Computed values

r2SCAN gives LuCu2Si2 in I4/mmm a near-Fermi-level density of states (DOS, window half-width ≈ 0.4 eV) of 0.203 states/eV per atom.
rev-vdW-DF2 gives Pt4Cu3Al3 in P3m1 a near-Fermi-level density of states (DOS, window half-width ≈ 0.4 eV) of 0.351 states/eV per atom.
optB86b-vdW gives Rh14CuAl in P4/mmm a near-Fermi-level density of states (DOS, window half-width ≈ 0.4 eV) of 1.313 states/eV per atom.
optB88-vdW predicts that As(Pd) in TaPd2 in Immm (1 of 18 replaced) has a near-Fermi-level density of states (DOS, window half-width ≈ 0.4 eV) of 0.551 states/eV per atom.
TM predicts that Re(Mn) in MnAu2Al in P4/mmm (1 of 8 replaced) (remark: not the ground state) has a near-Fermi-level density of states (DOS, window half-width ≈ 0.4 eV) of 0.510 states/eV per atom, a near-EF spin polarization of -29.47 %, a net spin magnetic moment per cell of 26.82 μB and a largest atomic spin magnetic moment of 3.905 μB.
r2SCAN+rVV10 gives Mn(Ti) in TiNb2Ru3 in P4/mmm (1 of 4 replaced) a near-Fermi-level density of states (DOS, window half-width ≈ 0.4 eV) of 0.832 states/eV per atom, a near-EF spin polarization of 14.85 %, a net spin magnetic moment per cell of 6.073 μB and a largest atomic spin magnetic moment of 4.043 μB.
r2SCAN gives Sr(i)^× in Ba3SrPt3 in R-3 (simulation box of 28 atoms) a near-Fermi-level density of states (DOS, window half-width ≈ 0.4 eV) of 0.482 states/eV per atom.
r2SCAN-L predicts that Ru2Co3Cu5 in P-6m2 has a near-Fermi-level density of states (DOS, window half-width ≈ 0.4 eV) of 0.770 states/eV per atom, a near-EF spin polarization of -10.64 % and a largest atomic spin magnetic moment of 1.558 μB.
PBEsol predicts that V(Mn)^× (site 1 of 3) in Mn5FeCo6 in Cmmm (simulation box of 36 atoms) has a near-Fermi-level density of states (DOS, window half-width ≈ 0.4 eV) of 0.934 states/eV per atom, a near-EF spin polarization of 55.21 %, a net spin magnetic moment per cell of 68.46 μB and a largest atomic spin magnetic moment of 2.804 μB.
r2SCAN gives ordered ScRu2Ga0.5In0.5 in P4/mmm a near-Fermi-level density of states (DOS, window half-width ≈ 0.4 eV) of 1.019 states/eV per atom.
HSE03 predicts that TiNb6Ga in Amm2 has a near-Fermi-level density of states (DOS, window half-width ≈ 0.4 eV) of 0.909 states/eV per atom.
HSE06 predicts that O substituting for B (site 1 of 3) in BaYB12 in P4/mmm (1 in 24) has a near-Fermi-level density of states (DOS, window half-width ≈ 0.4 eV) of 0.058 states/eV per atom.
PBEsol gives Pd3Au in I4/mmm a near-Fermi-level density of states (DOS, window half-width ≈ 0.4 eV) of 1.460 states/eV per atom.
HSE06 predicts that Ni(Ir)^× (next to 9 Ir and 3 Ni) in Ir3Ni in P-6m2 (simulation box of 36 atoms) has a near-Fermi-level density of states (DOS, window half-width ≈ 0.4 eV) of 0.906 states/eV per atom.
r2SCAN gives praseodymium(II) oxide (PrO) in Fm-3m a near-Fermi-level density of states (DOS, window half-width ≈ 0.4 eV) of 1.782 states/eV per atom, a near-EF spin polarization of 83.13 % and a largest atomic spin magnetic moment of 2.228 μB.
HSE06 predicts that Nb4IrPd3Si4 in Pm has a near-Fermi-level density of states (DOS, window half-width ≈ 0.4 eV) of 0.383 states/eV per atom.
MVS predicts that Ta4TiC5 in R-3m has a near-Fermi-level density of states (DOS, window half-width ≈ 0.4 eV) of 0.286 states/eV per atom.
PBEsol gives V(Ni)^× (site 1 of 5) in MoFeNi14 in P4/mmm (simulation box of 32 atoms) a near-Fermi-level density of states (DOS, window half-width ≈ 0.4 eV) of 1.276 states/eV per atom, a near-EF spin polarization of -38.60 %, a net spin magnetic moment per cell of 17.41 μB and a largest atomic spin magnetic moment of 2.979 μB.
vdW-DF gives Bi substituting for P (6-fold site) in WP2 in C2/m (1 in 24) a near-Fermi-level density of states (DOS, window half-width ≈ 0.4 eV) of 0.352 states/eV per atom.
r2SCAN gives Cu(In) (6-fold site) in In3Se4 in R-3m (1 of 12 replaced) (remark: doubtful) a near-Fermi-level density of states (DOS, window half-width ≈ 0.4 eV) of 0.131 states/eV per atom.
r2SCAN predicts that La(Mo) in molybdenum mononitride (MoN) in P3m1 (1 of 18 replaced) has a near-Fermi-level density of states (DOS, window half-width ≈ 0.4 eV) of 0.475 states/eV per atom.
HSE06 predicts that V(P)^× (4-fold site) in Ca2ScRh7P3 in I-4m2 (simulation box of 26 atoms) has a near-Fermi-level density of states (DOS, window half-width ≈ 0.4 eV) of 0.483 states/eV per atom.
HISS predicts that a neutral Pt vacancy (next to 2 Ir and 10 Pt) in IrPt7 in Fm-3m (32-atom cell) has a near-Fermi-level density of states (DOS, window half-width ≈ 0.4 eV) of 0.969 states/eV per atom.
HSE06 predicts that Zr6PdSn2 in P31m has a near-Fermi-level density of states (DOS, window half-width ≈ 0.4 eV) of 0.675 states/eV per atom.
mBEEF gives Zr6FeAs2 in P-62m a near-Fermi-level density of states (DOS, window half-width ≈ 0.4 eV) of 0.874 states/eV per atom.
vdW-DF-cx gives SrLa2Al2Ge4 in Cm a near-Fermi-level density of states (DOS, window half-width ≈ 0.4 eV) of 0.470 states/eV per atom.
LDA gives Ca substituting for Sr in SrPd4Ag in F-43m (1 in 4) a near-Fermi-level density of states (DOS, window half-width ≈ 0.4 eV) of 0.616 states/eV per atom.
r2SCAN gives Sb(Si) (next to 8 Mo and 2 Si) in T1-pentamolybdenum trisilicide (1 of 18 replaced) a near-Fermi-level density of states (DOS, window half-width ≈ 0.4 eV) of 0.628 states/eV per atom.
HSE06 predicts that Sr4CaAl9 in R-3m has a near-Fermi-level density of states (DOS, window half-width ≈ 0.4 eV) of 0.364 states/eV per atom.
HISS predicts that Ag substituting for Zn (6-fold site) in Ca3PtZn8 in R-3m (1 in 32) has a near-Fermi-level density of states (DOS, window half-width ≈ 0.4 eV) of 0.348 states/eV per atom.
PBEsol gives Rh(Sc)^× (site 3 of 3) in Sc5Rh4Sn in P4/mmm (simulation box of 40 atoms) a near-Fermi-level density of states (DOS, window half-width ≈ 0.4 eV) of 0.475 states/eV per atom.
r2SCAN-L gives Ta(Ti) (site 1 of 5) in titanium monoaluminide (TiAl) in P3m1 (1 of 20 replaced) a near-Fermi-level density of states (DOS, window half-width ≈ 0.4 eV) of 0.875 states/eV per atom.